First-principles data

Formula, System, Method, Remark, Height of its centre of mass above the sheet's mid-plane [Å], Lateral dist. from CoM to defect center [Å], Acute angle between the molecule's axis and the sheet's normal [°], Bader charge of the molecule [e], "Nearest O–Mo distance (O in the molecule, Mo in the sheet) [Å]", "Nearest O–S distance (O in the molecule, S in the sheet) [Å]"
one O2 molecule on free-standing monolayer 1H-MoS2 with a vacancy of one Mo and three of its S neighbours (cut from the upper face), in its physisorption well on the upper side, r²SCAN+rVV10, "the defect has reconstructed, with an atom moved to another site; the molecule can also react with the sheet", 3.23, 1.41, 66, -0.04, 3.63, 3.42